formula & case & method & remark & minimum principal component of the elastic dipole tensor, charge state +3, Fermi level at the valence band maximum (positive for expansion) [eV] & second-largest principal value of the elastic dipole tensor P$_{ij}$ at q = +3 with the Fermi level at the valence band edge (positive sign for expansion) [eV] & largest eigenvalue of the defect force-dipole tensor at charge +3, with the Fermi level at the valence band edge (positive when the defect expands the lattice) [eV] \\
\hline
c-indium sesquioxide & N interstitial defect, lowest-energy state along the hop path & r²SCAN & a rival form or path lies close; not checked against measurements & 16.2 & 18.5 & 20.7 \\